First-principles data

amorphous InGaZnO₄, Zn atom (bonded to 4 O; 3.60 Å from the defect) at an O vacancy (charge 0; the missing O was bonded to 1 In and 2 Ga; nearest metals Ga at 1.6 Å, Ga at 1.8 Å, In at 2.3 Å, Zn at 2.9 Å and Zn at 3.0 Å) / LAK on r2SCAN geometries (remark: such values missed their lab check; a learned potential made the glass) / ⁶⁷Zn quadrupole coupling constant (C_Q): 22.4 MHz